formula, space group, case, functional, remark, result
Tl2PbZrSe4, C2/c, "scandium incorporated on the zirconium sublattice, 1 in 4", r2SCAN, -, a 15.84 Å; unit-cell parameter b 8.548 Å; c-axis lattice parameter 7.139 Å; ⟨d⟩ from the doped site to its 6 NNs 2.751 Å; relative change in mean atomic volume -0.838 %
Ca2RhPt3, R-3m, "neutral rhodium monovacancy, 24-atom cell", SOGGA, -, DOS within ~0.4 eV of EF 0.566 states/eV per atom
In3Ga3AlSb7, Cm, -, HSE06, -, computed largest energy gap near the Fermi level 0.617 eV; computed E_LUMO − E_HOMO 0.617 eV
CaMgAuIn, -, "(110) surface slab, about 12 Å thick (on the ordered crystal's own axes), with Cd for the outermost In", r2SCAN, -, WF 3.8 eV
Ta3WB4, Cm, -, RPA@r²SCAN, -, mixing energy relative to WB and TaB in the Cmcm structure -9.965 meV per atom
Rb2CdSnTe4, I-42m, "(100) surface, 8.8 Å film", r²SCAN+SOC, doubtful: it includes the strain energy of another functional's geometry, surface energy 0.2 J m-2
Cu3PSe4, Pmn21, "tin incorporated on the selenium sublattice (site 2 of 3), 1 in 16", r2SCAN, -, computed E_LUMO − E_HOMO 0.000 eV
Mo2ReSnS8, Imm2, -, rev-vdW-DF2, -, DOS within ~0.4 eV of EF 0.119 states/eV per atom
Pd2Ni2GeTi, P4mm, -, MACE-MPA-0 (machine-learned potential), -, volume 14 Å³ per atom
GeCu2O4, C2/c, "Ti substituting for Ge, 1 in 4", PET-OMat-S (machine-learned potential), -, substitution energy -4.1 eV
Mg3HgTe2Se2, Cmm2, -, HSE06, -, average bond length from Se to its 4 closest atoms 2.636 Å
Tl2CdGeSe4, I-42m, "neutral germanium-on-selenium antisite, 32-atom cell, from the pure elements", r²SCAN+rVV10+SOC, doubtful: it includes the strain energy of another functional's geometry, formation energy E_f 2.8 eV